MnNiIrAl in F-43m by r2SCAN -> electronic density of states at the Fermi level N(E_F) 0.23 per eV per atom
Ca3CuGe3 in C2/m by r2SCAN -> average Bader volume per Ca atom 14.6 Å^3, average Bader volume per Cu atom 19.0 Å^3, average Bader volume per Ge atom 30.9 Å^3
HfZr14Ta in Amm2 by r2SCAN -> average Bader volume per Hf atom 24.1 Å^3, average Bader volume per Zr atom 22.3 Å^3, average Bader volume per Ta atom 31.6 Å^3
Cs3TlCo2Br8 in P-3m1 by r2SCAN+U+rVV10 -> energy separation to the next valence band of the same spin 0.19 eV